Relaxed structures from a DFT study of an Al vacancy near the interface of pseudomorphic Al0.25Ga0.75N on GaN(0001)

They can include metastable forms and reference structures, such as a clean host or a free molecule. Learned potentials proposed many of the starting structures, and made any amorphous part.

A periodic cell (Al19Ga140N160, charge +3), relaxed in r2SCAN:
319
Lattice="12.7344 0 0 0 11.0283 0 0 0 25.7721" pbc="T T T"
N 3.193 1.845 0.641
N 0.021 1.843 0.688
N 6.375 1.846 0.703
N 9.565 1.846 0.669
N 1.607 4.599 0.698
N 4.785 4.601 0.703
N 7.971 4.603 0.717
N 11.159 4.601 0.713
N 0.014 7.36 0.666
N 3.193 7.364 0.713
N 6.377 7.362 0.669
N 9.564 7.361 0.715
N 1.604 10.127 0.688
N 4.784 10.123 0.699
N 7.972 10.116 0.714
N 11.153 10.115 0.714
Ga 1.612 0.932 1.345
Ga 4.779 0.932 1.344
Ga 7.975 0.93 1.348
Ga 11.153 0.931 1.345
Ga 3.196 3.674 1.344
Ga 1.598 6.441 1.347
Ga 4.791 6.444 1.348
Ga 0.015 9.194 1.344
Ga 6.375 9.194 1.347
Ga 0.016 3.68 1.351
Ga 6.377 3.683 1.356
Ga 9.563 3.678 1.353
Ga 7.964 6.446 1.353
Ga 11.16 6.444 1.352
Ga 3.193 9.204 1.351
Ga 9.561 9.197 1.364
N 1.602 0.926 3.29
N 4.778 0.927 3.291
N 7.967 0.927 3.295
N 11.151 0.927 3.292
N 0.009 3.679 3.296
N 3.19 3.677 3.291
N 6.373 3.681 3.299
N 9.559 3.68 3.298
N 1.597 6.437 3.294
N 4.783 6.439 3.294
N 7.964 6.441 3.298
N 11.152 6.439 3.298
N 0.01 9.195 3.292
N 3.189 9.198 3.295
N 6.371 9.195 3.295
N 9.558 9.196 3.306
Ga 0.008 1.842 3.938
Ga 3.19 1.843 3.942
Ga 6.373 1.843 3.936
Ga 9.558 1.843 3.94
Ga 1.6 4.599 3.937
Ga 4.781 4.6 3.937
Ga 7.966 4.601 3.937
Ga 11.151 4.6 3.937
Ga 0.008 7.358 3.94
Ga 3.19 7.357 3.934
Ga 6.372 7.358 3.941
Ga 9.557 7.356 3.94
Ga 1.598 10.116 3.938
Ga 4.781 10.116 3.937
Ga 7.963 10.115 3.937
Ga 11.152 10.115 3.937
N 0.004 1.84 5.892
N 3.185 1.84 5.894
N 6.368 1.84 5.89
N 9.554 1.84 5.893
N 1.595 4.597 5.891
N 4.776 4.598 5.89
N 7.961 4.598 5.891
N 11.146 4.597 5.891
N 0.003 7.356 5.893
N 3.186 7.356 5.889
N 6.369 7.355 5.892
N 9.553 7.354 5.893
N 1.594 10.113 5.892
N 4.776 10.113 5.891
N 7.96 10.112 5.89
N 11.146 10.112 5.892
Ga 1.593 0.921 6.529
Ga 4.777 0.922 6.527
Ga 7.959 0.921 6.524
Ga 11.145 0.922 6.526
Ga 0.002 3.678 6.526
Ga 3.186 3.679 6.527
Ga 6.369 3.679 6.524
Ga 9.552 3.679 6.524
Ga 1.595 6.436 6.523
Ga 4.776 6.436 6.524
Ga 7.96 6.435 6.525
Ga 11.144 6.435 6.524
Ga 0.002 9.193 6.526
Ga 3.185 9.192 6.526
Ga 6.368 9.193 6.524
Ga 9.551 9.193 6.524
N 1.588 0.918 8.492
N 4.771 0.919 8.488
N 7.954 0.919 8.483
N 11.14 0.92 8.488
N 3.182 3.675 8.488
N 6.365 3.677 8.485
N 9.547 3.677 8.484
N 12.732 3.675 8.49
N 1.591 6.433 8.483
N 4.772 6.433 8.484
N 7.955 6.433 8.485
N 11.139 6.433 8.483
N 3.18 9.189 8.491
N 6.364 9.19 8.483
N 9.546 9.191 8.486
N 12.733 9.19 8.489
Ga 3.181 1.838 9.112
Ga 6.365 1.839 9.11
Ga 9.544 1.839 9.107
Ga 12.73 1.837 9.114
Ga 1.591 4.596 9.108
Ga 4.775 4.597 9.111
Ga 7.956 4.596 9.113
Ga 11.136 4.596 9.109
Ga 3.182 7.348 9.113
Ga 12.732 7.348 9.107
Ga 6.364 7.353 9.111
Ga 9.546 7.35 9.11
Ga 1.588 10.108 9.115
Ga 4.775 10.108 9.109
Ga 7.953 10.11 9.112
Ga 11.138 10.108 9.107
N 3.174 1.835 11.088
N 6.36 1.837 11.077
N 9.537 1.836 11.071
N 12.726 1.833 11.093
N 1.589 4.595 11.076
N 4.77 4.595 11.078
N 7.952 4.594 11.08
N 11.132 4.593 11.077
N 3.179 7.343 11.083
N 9.542 7.347 11.076
N 12.729 7.343 11.073
N 6.359 7.352 11.076
N 1.583 10.105 11.095
N 4.772 10.107 11.077
N 7.945 10.11 11.079
N 11.134 10.105 11.076
Ga 1.584 0.916 11.696
Ga 4.775 0.914 11.692
Ga 7.947 0.918 11.703
Ga 11.12 0.913 11.687
Ga 3.18 3.681 11.691
Ga 6.36 3.674 11.697
Ga 9.54 3.672 11.699
Ga 12.727 3.684 11.682
Ga 1.585 6.429 11.704
Ga 4.774 6.429 11.707
Ga 7.948 6.432 11.702
Ga 11.133 6.431 11.698
Ga 3.187 9.181 11.685
Ga 6.359 9.185 11.706
Ga 9.536 9.185 11.686
Ga 12.717 9.177 11.688
N 9.532 9.187 13.647
N 1.605 0.927 13.726
N 4.741 0.93 13.669
N 7.966 0.934 13.681
N 11.081 0.927 13.67
N 3.179 3.644 13.669
N 9.538 3.636 13.674
N 6.354 3.67 13.665
N 12.728 3.686 13.654
N 1.556 6.437 13.685
N 4.8 6.44 13.686
N 11.159 6.446 13.673
N 7.914 6.45 13.675
N 12.712 9.134 13.671
N 3.188 9.178 13.658
N 6.348 9.155 13.686
Al 3.203 1.851 14.207
Ga 12.675 1.854 14.208
Ga 1.577 10.052 14.21
Ga 6.352 1.835 14.289
Al 9.521 1.837 14.261
Ga 1.597 4.585 14.284
Ga 4.768 4.589 14.29
Ga 7.948 4.597 14.274
Ga 11.122 4.596 14.269
Ga 3.181 7.335 14.278
Ga 9.535 7.349 14.27
Al 12.722 7.329 14.262
Al 6.357 7.351 14.272
Ga 4.77 10.117 14.288
Ga 7.943 10.106 14.277
Ga 11.119 10.096 14.262
N 3.168 1.832 16.139
N 9.521 1.833 16.17
N 12.694 1.868 16.242
N 7.918 4.58 16.242
N 11.169 4.566 16.241
N 0.001 7.327 16.171
N 6.347 7.358 16.179
N 9.541 7.385 16.239
N 1.601 10.061 16.245
N 7.969 10.09 16.247
N 11.096 10.079 16.239
N 6.322 1.869 16.277
N 1.581 4.541 16.281
N 4.779 4.553 16.279
N 3.175 7.382 16.252
N 4.719 10.126 16.284
Ga 1.562 0.903 16.38
Ga 7.929 0.916 16.837
Ga 11.09 0.901 16.809
Al 6.369 3.681 16.844
Ga 9.536 3.67 16.831
Al 12.726 3.677 16.818
Ga 1.591 6.413 16.839
Ga 4.775 6.424 16.838
Ga 7.942 6.441 16.837
Ga 11.128 6.427 16.821
Al 3.182 9.179 16.823
Ga 6.347 9.193 16.845
Al 9.525 9.183 16.831
Ga 12.698 9.153 16.81
Ga 4.714 0.955 16.878
Ga 3.188 3.61 16.877
N 0.011 3.667 18.718
N 6.41 3.702 18.733
N 3.18 9.182 18.723
N 9.529 9.201 18.728
N 7.929 0.942 18.802
N 11.066 0.914 18.781
N 9.555 3.636 18.797
N 1.585 6.372 18.811
N 4.808 6.417 18.803
N 11.16 6.448 18.786
N 7.915 6.482 18.798
N 12.706 9.111 18.782
N 6.302 9.207 18.811
N 4.563 1.153 18.931
N 3.287 3.385 18.928
Al 9.477 1.843 19.406
Ga 6.362 1.916 19.447
Ga 1.615 4.499 19.444
Ga 4.852 4.565 19.447
Ga 7.974 4.629 19.416
Ga 11.111 4.626 19.413
Ga 3.21 7.288 19.423
Al 12.725 7.271 19.406
Al 6.354 7.376 19.41
Ga 9.536 7.373 19.411
Ga 7.937 10.113 19.417
Ga 11.104 10.081 19.423
Ga 4.71 10.161 19.446
N 3.307 1.91 19.459
Ga 12.407 2.008 19.501
Ga 1.582 9.738 19.505
N 3.28 1.896 21.013
N 9.575 1.845 21.284
N 0.017 1.884 21.336
N 0.019 7.356 21.282
N 6.379 7.374 21.29
N 1.638 10.099 21.339
N 6.41 1.908 21.376
N 1.585 4.572 21.365
N 4.855 4.605 21.376
N 7.956 4.596 21.364
N 11.2 4.58 21.354
N 3.196 7.404 21.36
N 9.566 7.4 21.359
N 4.746 10.116 21.367
N 8.001 10.103 21.363
N 11.118 10.092 21.36
Ga 4.829 0.946 21.936
Ga 1.651 0.954 21.864
Ga 3.236 3.711 21.936
Ga 7.992 0.929 21.993
Ga 11.125 0.906 22.003
Al 0.02 3.707 21.998
Al 6.41 3.703 22.002
Ga 9.567 3.679 21.988
Ga 1.601 6.448 21.986
Ga 11.155 6.446 21.987
Ga 4.811 6.463 21.995
Ga 7.966 6.454 21.985
Al 3.219 9.193 22
Ga 6.386 9.195 21.985
Al 9.55 9.192 21.985
Ga 12.712 9.175 22.003
N 1.667 0.963 23.819
N 8.012 0.949 23.929
N 11.129 0.947 23.925
N 4.748 0.962 23.874
N 3.206 3.632 23.874
N 9.569 3.645 23.926
N 0.016 3.684 23.859
N 6.391 3.692 23.872
N 1.573 6.458 23.92
N 4.822 6.466 23.929
N 7.937 6.468 23.927
N 11.194 6.462 23.924
N 0.017 9.161 23.923
N 3.195 9.2 23.86
N 6.377 9.165 23.923
N 9.565 9.2 23.863
Ga 0.029 1.849 24.521
Al 3.204 1.85 24.526
Ga 6.384 1.858 24.537
Ga 1.611 4.596 24.533
Ga 4.799 4.602 24.538
Ga 9.563 7.367 24.549
Ga 1.614 10.129 24.521
Ga 4.785 10.125 24.534
Ga 7.976 10.116 24.55
Al 9.566 1.851 24.558
Ga 7.976 4.609 24.553
Ga 11.16 4.603 24.55
Al 0.016 7.356 24.555
Ga 3.197 7.364 24.551
Al 6.381 7.365 24.556
Ga 11.147 10.111 24.554

A periodic cell (Al19Ga140N160, charge +1), relaxed in r2SCAN:
319
Lattice="12.7344 0 0 0 11.0283 0 0 0 25.7721" pbc="T T T"
N 3.2 1.849 0.639
N 0.025 1.845 0.679
N 6.381 1.849 0.7
N 9.572 1.847 0.658
N 1.61 4.601 0.686
N 4.79 4.605 0.699
N 7.976 4.606 0.713
N 11.166 4.602 0.7
N 0.017 7.364 0.651
N 3.197 7.369 0.7
N 6.382 7.364 0.664
N 9.568 7.363 0.707
N 1.608 10.128 0.678
N 4.786 10.124 0.689
N 7.976 10.117 0.708
N 11.158 10.118 0.695
Ga 1.615 0.933 1.328
Ga 4.784 0.933 1.331
Ga 7.981 0.932 1.333
Ga 11.159 0.931 1.327
Ga 0.02 3.681 1.335
Ga 3.199 3.679 1.331
Ga 6.382 3.687 1.345
Ga 9.571 3.679 1.336
Ga 1.601 6.444 1.326
Ga 4.792 6.448 1.334
Ga 7.969 6.448 1.34
Ga 11.165 6.445 1.332
Ga 0.018 9.197 1.324
Ga 3.195 9.206 1.336
Ga 6.378 9.198 1.333
Ga 9.567 9.2 1.346
N 1.603 0.926 3.281
N 4.78 0.927 3.285
N 7.969 0.927 3.287
N 11.152 0.926 3.282
N 0.01 3.68 3.287
N 3.191 3.679 3.284
N 6.374 3.682 3.294
N 9.56 3.68 3.289
N 1.598 6.438 3.282
N 4.783 6.44 3.287
N 7.964 6.441 3.293
N 11.153 6.44 3.287
N 0.01 9.195 3.28
N 3.19 9.198 3.288
N 6.372 9.196 3.288
N 9.559 9.197 3.296
Ga 0.009 1.842 3.927
Ga 3.191 1.844 3.933
Ga 6.374 1.843 3.929
Ga 9.56 1.843 3.931
Ga 1.6 4.6 3.927
Ga 4.781 4.601 3.929
Ga 7.967 4.601 3.93
Ga 11.152 4.6 3.927
Ga 0.009 7.358 3.929
Ga 3.189 7.358 3.926
Ga 6.373 7.359 3.934
Ga 9.559 7.357 3.93
Ga 1.598 10.116 3.927
Ga 4.781 10.116 3.929
Ga 7.965 10.116 3.929
Ga 11.153 10.116 3.926
N 0.001 1.839 5.883
N 3.183 1.84 5.887
N 6.366 1.839 5.885
N 9.551 1.839 5.886
N 1.593 4.596 5.883
N 4.774 4.597 5.886
N 7.959 4.596 5.887
N 11.144 4.596 5.884
N 0.001 7.354 5.885
N 3.183 7.354 5.883
N 6.366 7.354 5.889
N 9.551 7.353 5.886
N 1.592 10.111 5.883
N 4.774 10.111 5.885
N 7.957 10.111 5.885
N 11.144 10.111 5.883
Ga 1.591 0.919 6.525
Ga 4.774 0.92 6.526
Ga 7.957 0.92 6.524
Ga 11.142 0.92 6.523
Ga 0 3.677 6.523
Ga 3.183 3.678 6.525
Ga 6.365 3.677 6.526
Ga 9.55 3.677 6.524
Ga 1.592 6.434 6.524
Ga 4.773 6.434 6.526
Ga 7.957 6.434 6.525
Ga 11.143 6.434 6.523
Ga 0 9.191 6.523
Ga 3.183 9.191 6.525
Ga 6.365 9.192 6.525
Ga 9.549 9.192 6.523
N 1.583 0.915 8.482
N 4.766 0.916 8.483
N 7.947 0.917 8.482
N 11.134 0.916 8.481
N 3.176 3.672 8.483
N 6.357 3.673 8.486
N 9.542 3.674 8.482
N 12.728 3.673 8.483
N 1.586 6.428 8.483
N 4.766 6.429 8.485
N 7.949 6.43 8.483
N 11.135 6.429 8.48
N 3.176 9.186 8.486
N 6.356 9.188 8.484
N 9.541 9.188 8.483
N 12.727 9.186 8.48
Ga 3.175 1.835 9.118
Ga 6.356 1.834 9.123
Ga 9.54 1.834 9.115
Ga 12.725 1.833 9.117
Ga 1.586 4.591 9.121
Ga 4.765 4.592 9.124
Ga 7.95 4.592 9.12
Ga 11.134 4.591 9.117
Ga 3.176 7.347 9.123
Ga 6.357 7.35 9.119
Ga 9.542 7.347 9.115
Ga 12.727 7.347 9.115
Ga 1.582 10.105 9.118
Ga 4.766 10.108 9.123
Ga 7.947 10.107 9.119
Ga 11.135 10.106 9.115
N 3.166 1.83 11.077
N 6.345 1.83 11.086
N 9.53 1.83 11.073
N 12.717 1.828 11.079
N 1.584 4.585 11.084
N 4.756 4.587 11.088
N 7.943 4.589 11.082
N 11.128 4.586 11.078
N 3.17 7.343 11.087
N 6.349 7.347 11.079
N 9.536 7.341 11.075
N 12.723 7.341 11.073
N 1.575 10.101 11.08
N 4.76 10.108 11.086
N 7.936 10.105 11.08
N 11.129 10.102 11.076
Ga 1.575 0.91 11.711
Ga 4.752 0.916 11.726
Ga 7.938 0.914 11.717
Ga 11.121 0.912 11.709
Ga 3.169 3.661 11.726
Ga 6.35 3.669 11.714
Ga 9.535 3.667 11.711
Ga 12.722 3.668 11.707
Ga 1.578 6.422 11.718
Ga 4.762 6.424 11.723
Ga 7.941 6.429 11.713
Ga 11.129 6.425 11.709
Ga 3.169 9.184 11.711
Ga 6.346 9.184 11.72
Ga 9.531 9.182 11.697
Ga 12.718 9.177 11.71
N 9.521 9.179 13.648
N 1.592 0.919 13.676
N 4.707 0.935 13.701
N 7.953 0.931 13.685
N 11.082 0.925 13.674
N 3.166 3.613 13.701
N 9.531 3.632 13.675
N 6.343 3.666 13.672
N 12.724 3.662 13.665
N 1.548 6.429 13.688
N 4.785 6.433 13.694
N 7.904 6.446 13.679
N 11.154 6.437 13.674
N 12.711 9.135 13.675
N 3.164 9.184 13.67
N 6.334 9.151 13.691
Al 3.134 1.812 14.304
Ga 6.332 1.829 14.31
Al 9.52 1.829 14.271
Ga 12.707 1.818 14.284
Ga 1.584 4.574 14.308
Ga 4.75 4.578 14.312
Ga 7.941 4.59 14.288
Ga 11.126 4.581 14.286
Ga 3.165 7.343 14.297
Al 6.344 7.346 14.285
Ga 9.532 7.341 14.284
Al 12.717 7.33 14.273
Ga 1.561 10.097 14.287
Ga 4.749 10.114 14.311
Ga 7.933 10.101 14.29
Ga 11.115 10.093 14.277
N 3.082 1.784 16.232
N 9.506 1.829 16.168
N 12.689 1.845 16.248
N 7.913 4.576 16.247
N 11.168 4.555 16.248
N 12.725 7.313 16.17
N 6.34 7.354 16.186
N 9.537 7.373 16.244
N 1.578 10.065 16.25
N 11.079 10.068 16.234
N 6.307 1.867 16.289
N 1.575 4.537 16.289
N 4.769 4.549 16.292
N 3.166 7.385 16.261
N 4.708 10.124 16.293
N 7.958 10.086 16.252
Ga 11.082 0.896 16.83
Al 12.725 3.646 16.838
Ga 9.536 3.66 16.842
Ga 7.936 6.438 16.848
Ga 11.132 6.413 16.844
Ga 12.69 9.143 16.831
Al 3.151 9.191 16.844
Al 9.519 9.175 16.837
Ga 1.492 0.861 16.944
Ga 7.925 0.916 16.852
Ga 4.685 0.96 16.903
Ga 3.175 3.587 16.902
Al 6.361 3.68 16.859
Ga 1.58 6.408 16.853
Ga 4.759 6.427 16.856
Ga 6.332 9.194 16.857
N 0.043 3.595 18.729
N 6.417 3.718 18.745
N 3.128 9.243 18.735
N 9.513 9.181 18.729
N 11.062 0.905 18.783
N 7.953 0.95 18.812
N 9.563 3.635 18.8
N 1.586 6.375 18.814
N 11.18 6.417 18.802
N 4.79 6.456 18.815
N 7.913 6.482 18.805
N 12.693 9.099 18.784
N 6.297 9.218 18.818
N 3.323 3.418 18.948
N 4.605 1.174 18.951
Ga 0.024 1.721 19.321
Ga 1.5 10.175 19.324
Al 9.54 1.838 19.405
Ga 1.611 4.494 19.433
Ga 4.857 4.602 19.45
Ga 7.994 4.628 19.416
Ga 11.174 4.554 19.404
Al 0.008 7.307 19.402
Ga 3.166 7.372 19.413
Al 6.351 7.388 19.41
Ga 9.556 7.354 19.407
Ga 7.941 10.117 19.415
Ga 11.105 10.077 19.391
Ga 4.684 10.171 19.437
N 3.359 1.947 19.478
Ga 6.39 1.925 19.451
N 3.316 1.919 21.034
N 9.585 1.85 21.289
N 0.047 1.871 21.287
N 0.024 7.356 21.285
N 6.386 7.383 21.293
N 1.639 10.128 21.289
N 11.122 10.093 21.345
N 6.429 1.917 21.386
N 1.596 4.575 21.363
N 4.87 4.622 21.385
N 7.968 4.602 21.369
N 11.211 4.576 21.354
N 3.197 7.414 21.359
N 9.574 7.399 21.36
N 4.751 10.126 21.367
N 8.007 10.107 21.366
Ga 11.171 0.923 21.944
Ga 1.651 0.952 21.858
Ga 4.84 0.956 21.928
Al 0.03 3.67 21.946
Ga 3.246 3.719 21.927
Ga 0.015 9.197 21.942
Al 3.188 9.217 21.948
Ga 8.012 0.935 21.982
Al 6.42 3.712 21.997
Ga 9.584 3.68 21.973
Ga 1.605 6.449 21.966
Ga 11.17 6.441 21.965
Ga 4.807 6.481 21.981
Ga 7.974 6.461 21.975
Ga 6.385 9.207 21.973
Al 9.567 9.198 21.968
N 1.68 0.969 23.831
N 0.025 3.68 23.834
N 3.196 9.208 23.836
N 4.759 0.967 23.877
N 8.021 0.952 23.928
N 11.141 0.951 23.898
N 3.216 3.64 23.875
N 9.577 3.649 23.922
N 6.399 3.698 23.875
N 1.579 6.46 23.913
N 4.827 6.475 23.926
N 7.942 6.472 23.926
N 11.199 6.463 23.916
N 0.027 9.167 23.896
N 6.382 9.17 23.921
N 9.57 9.202 23.857
Ga 0.037 1.85 24.498
Al 3.212 1.856 24.518
Ga 6.394 1.86 24.525
Al 9.582 1.85 24.535
Ga 1.612 4.597 24.508
Ga 4.804 4.611 24.524
Ga 7.987 4.613 24.54
Ga 11.175 4.602 24.524
Al 0.022 7.366 24.527
Ga 3.198 7.376 24.525
Al 6.386 7.371 24.544
Ga 9.573 7.369 24.531
Ga 1.617 10.134 24.497
Ga 4.783 10.128 24.511
Ga 7.984 10.119 24.533
Ga 11.162 10.119 24.517

A periodic cell (Al19Ga140N160, charge +2, net moment 1 μB), relaxed in r2SCAN:
319
Lattice="12.7344 0 0 0 11.0283 0 0 0 25.7721" pbc="T T T"
N 3.169 1.824 0.641
N 6.344 1.824 0.694
N 9.532 1.827 0.671
N 12.72 1.826 0.71
N 1.583 4.575 0.69
N 4.754 4.575 0.683
N 7.939 4.581 0.711
N 11.128 4.582 0.716
N 3.17 7.34 0.712
N 6.35 7.339 0.666
N 9.535 7.342 0.717
N 12.721 7.336 0.671
N 1.578 10.095 0.714
N 4.758 10.102 0.699
N 7.944 10.097 0.717
N 11.125 10.095 0.721
Ga 1.583 0.911 1.341
Ga 4.751 0.912 1.342
Ga 7.944 0.912 1.345
Ga 11.121 0.911 1.349
Ga 3.169 3.653 1.337
Ga 6.346 3.663 1.345
Ga 9.534 3.659 1.349
Ga 12.724 3.665 1.349
Ga 1.574 6.417 1.34
Ga 4.765 6.416 1.338
Ga 7.938 6.424 1.347
Ga 11.133 6.424 1.349
Ga 6.349 9.172 1.344
Ga 12.72 9.169 1.349
Ga 3.171 9.177 1.353
Ga 9.535 9.178 1.364
N 1.586 0.913 3.29
N 4.762 0.913 3.29
N 7.948 0.914 3.294
N 11.131 0.914 3.297
N 3.174 3.664 3.286
N 6.355 3.667 3.292
N 9.54 3.667 3.297
N 12.727 3.669 3.296
N 1.581 6.423 3.29
N 4.768 6.422 3.289
N 7.947 6.427 3.296
N 11.134 6.427 3.297
N 3.176 9.182 3.299
N 6.355 9.181 3.293
N 9.54 9.183 3.307
N 12.726 9.18 3.297
Ga 3.174 1.831 3.939
Ga 6.356 1.831 3.935
Ga 9.54 1.831 3.94
Ga 12.727 1.831 3.934
Ga 1.585 4.587 3.934
Ga 4.765 4.586 3.933
Ga 7.948 4.588 3.934
Ga 11.134 4.588 3.934
Ga 3.175 7.342 3.931
Ga 6.356 7.345 3.937
Ga 9.541 7.344 3.938
Ga 12.727 7.344 3.938
Ga 1.583 10.103 3.935
Ga 4.766 10.103 3.936
Ga 7.947 10.103 3.937
Ga 11.135 10.103 3.937
N 3.181 1.836 5.891
N 6.363 1.835 5.889
N 9.547 1.835 5.891
N 12.732 1.835 5.887
N 1.59 4.592 5.887
N 4.771 4.592 5.887
N 7.954 4.592 5.888
N 11.14 4.593 5.887
N 9.548 7.35 5.89
N 12.732 7.35 5.89
N 3.18 7.35 5.886
N 6.363 7.351 5.889
N 1.589 10.108 5.889
N 4.772 10.109 5.889
N 7.954 10.108 5.891
N 11.14 10.107 5.89
Ga 1.589 0.917 6.525
Ga 4.772 0.917 6.527
Ga 7.955 0.918 6.526
Ga 11.141 0.917 6.524
Ga 3.18 3.674 6.525
Ga 6.364 3.674 6.525
Ga 9.548 3.675 6.523
Ga 12.732 3.674 6.523
Ga 1.589 6.431 6.523
Ga 4.771 6.431 6.521
Ga 7.956 6.431 6.522
Ga 11.14 6.431 6.524
Ga 3.181 9.189 6.524
Ga 6.363 9.19 6.525
Ga 9.548 9.189 6.525
Ga 12.732 9.189 6.524
N 1.595 0.923 8.483
N 4.778 0.922 8.487
N 7.962 0.924 8.486
N 11.147 0.922 8.481
N 0.002 3.679 8.481
N 3.185 3.679 8.483
N 6.37 3.678 8.486
N 9.555 3.68 8.48
N 1.594 6.437 8.48
N 4.777 6.437 8.478
N 7.962 6.437 8.479
N 11.146 6.436 8.481
N 0.002 9.195 8.481
N 3.187 9.195 8.485
N 6.368 9.195 8.485
N 9.555 9.194 8.484
Ga 0.003 1.841 9.112
Ga 3.186 1.842 9.113
Ga 6.371 1.84 9.115
Ga 9.558 1.843 9.11
Ga 1.593 4.6 9.111
Ga 4.777 4.601 9.108
Ga 7.966 4.6 9.108
Ga 11.146 4.6 9.113
Ga 0.002 7.357 9.111
Ga 3.185 7.354 9.11
Ga 6.37 7.354 9.106
Ga 9.555 7.355 9.111
Ga 1.592 10.114 9.112
Ga 4.778 10.114 9.117
Ga 7.963 10.113 9.11
Ga 11.148 10.115 9.115
N 0.01 1.844 11.073
N 3.193 1.847 11.081
N 6.376 1.842 11.088
N 9.566 1.847 11.071
N 1.598 4.606 11.072
N 4.782 4.609 11.069
N 7.974 4.606 11.07
N 11.151 4.604 11.075
N 0.007 7.365 11.07
N 3.19 7.36 11.072
N 6.377 7.36 11.065
N 9.561 7.359 11.073
N 1.596 10.12 11.075
N 4.783 10.121 11.091
N 7.968 10.118 11.075
N 11.156 10.122 11.079
Ga 1.596 0.927 11.702
Ga 4.781 0.931 11.706
Ga 7.982 0.926 11.694
Ga 11.157 0.93 11.711
Ga 0.008 3.681 11.698
Ga 3.189 3.693 11.694
Ga 6.378 3.695 11.679
Ga 9.564 3.684 11.703
Ga 1.595 6.444 11.701
Ga 4.784 6.447 11.698
Ga 7.969 6.444 11.699
Ga 11.154 6.442 11.703
Ga 0.009 9.199 11.71
Ga 3.181 9.196 11.691
Ga 6.382 9.193 11.692
Ga 9.565 9.198 11.691
N 6.386 3.702 13.637
N 9.568 9.204 13.648
N 1.634 0.95 13.674
N 8.022 0.947 13.671
N 4.759 0.954 13.725
N 11.14 0.952 13.686
N 0.012 3.677 13.655
N 3.193 3.668 13.66
N 9.568 3.652 13.672
N 1.568 6.467 13.665
N 4.817 6.471 13.664
N 7.943 6.467 13.668
N 11.188 6.463 13.671
N 0.018 9.175 13.684
N 3.181 9.201 13.657
N 6.387 9.165 13.669
Al 3.164 1.883 14.235
Ga 6.424 1.875 14.218
Ga 4.786 10.083 14.228
Ga 0.027 1.849 14.307
Al 9.585 1.855 14.27
Ga 1.596 4.616 14.278
Ga 4.787 4.617 14.268
Ga 7.984 4.616 14.271
Ga 11.161 4.609 14.28
Al 0.012 7.369 14.268
Ga 3.188 7.354 14.277
Al 6.382 7.359 14.261
Ga 9.569 7.365 14.275
Ga 1.599 10.136 14.302
Ga 7.981 10.117 14.272
Ga 11.158 10.123 14.286
N 3.195 1.888 16.167
N 6.409 1.895 16.243
N 9.588 1.851 16.175
N 1.563 4.598 16.223
N 4.836 4.601 16.217
N 7.951 4.593 16.236
N 11.193 4.588 16.244
N 0.01 7.379 16.166
N 3.194 7.403 16.24
N 6.381 7.375 16.163
N 9.566 7.406 16.239
N 8.004 10.107 16.243
N 0.067 1.872 16.299
N 1.642 10.138 16.29
N 4.755 10.1 16.256
N 11.126 10.111 16.251
Ga 4.791 0.95 16.414
Ga 8.012 0.929 16.819
Al 0.024 3.693 16.847
Al 6.381 3.715 16.812
Ga 9.574 3.689 16.838
Ga 1.587 6.447 16.839
Ga 4.793 6.451 16.838
Ga 7.972 6.456 16.823
Ga 11.163 6.451 16.836
Ga 0.008 9.201 16.847
Al 3.178 9.191 16.834
Ga 6.394 9.193 16.828
Al 9.57 9.203 16.838
Ga 11.181 0.934 16.855
Ga 1.685 0.961 16.926
Ga 3.2 3.737 16.89
N 0.004 3.686 18.739
N 6.382 3.712 18.709
N 3.185 3.848 18.749
N 3.159 9.171 18.729
N 9.551 9.213 18.735
N 8.029 0.946 18.79
N 11.179 0.953 18.819
N 9.559 3.648 18.803
N 1.523 6.494 18.792
N 4.838 6.5 18.795
N 7.94 6.481 18.788
N 11.17 6.465 18.797
N 6.369 9.191 18.799
N 12.727 9.174 18.809
N 1.789 0.961 19.031
Al 9.625 1.856 19.409
Ga 1.602 4.607 19.379
Ga 4.75 4.607 19.384
Ga 7.995 4.648 19.406
Ga 11.16 4.609 19.412
Ga 3.164 7.289 19.4
Al 6.387 7.344 19.409
Ga 9.564 7.377 19.411
Al 12.717 7.363 19.411
Ga 7.981 10.113 19.428
Ga 11.14 10.12 19.426
Ga 0.041 1.903 19.474
Ga 6.673 2.047 19.496
Ga 4.726 9.822 19.507
Ga 1.585 10.041 19.468
N 3.067 1.271 19.664
N 3.051 1.648 21.051
N 9.52 1.829 21.29
N 6.329 1.86 21.335
N 1.52 4.562 21.344
N 4.79 4.551 21.342
N 6.356 7.341 21.292
N 12.709 7.332 21.297
N 12.689 1.869 21.403
N 7.904 4.564 21.353
N 11.152 4.566 21.365
N 3.168 7.365 21.355
N 9.534 7.382 21.364
N 1.588 10.029 21.396
N 4.723 10.046 21.373
N 7.975 10.081 21.37
N 11.088 10.081 21.375
Ga 4.721 0.887 21.91
Ga 3.14 3.656 21.851
Ga 1.494 0.851 21.99
Ga 7.963 0.895 21.999
Ga 11.097 0.908 21.998
Al 6.338 3.689 21.982
Ga 9.534 3.663 21.982
Al 12.706 3.674 21.989
Ga 1.56 6.417 21.974
Ga 4.764 6.417 21.972
Ga 7.943 6.427 21.983
Ga 11.128 6.421 21.984
Al 3.139 9.142 22.01
Ga 12.689 9.141 22.002
Ga 6.379 9.151 22.005
Al 9.539 9.174 21.988
N 3.16 3.584 23.83
N 1.602 0.915 23.914
N 4.705 0.926 23.854
N 7.967 0.926 23.927
N 11.08 0.923 23.938
N 9.529 3.622 23.927
N 6.351 3.656 23.852
N 12.709 3.663 23.869
N 1.541 6.433 23.922
N 4.792 6.43 23.917
N 7.905 6.438 23.926
N 11.156 6.439 23.93
N 6.348 9.134 23.933
N 12.709 9.13 23.942
N 3.165 9.167 23.876
N 9.529 9.177 23.87
Al 3.158 1.818 24.522
Ga 6.336 1.827 24.525
Ga 12.707 1.832 24.543
Ga 1.575 4.565 24.512
Ga 4.747 4.562 24.507
Ga 7.937 4.579 24.543
Ga 11.125 4.582 24.547
Ga 3.166 7.328 24.545
Ga 9.533 7.342 24.547
Ga 1.572 10.081 24.549
Ga 4.749 10.094 24.532
Al 9.529 1.829 24.557
Al 6.347 7.329 24.551
Al 12.716 7.329 24.555
Ga 7.947 10.09 24.552
Ga 11.116 10.09 24.554
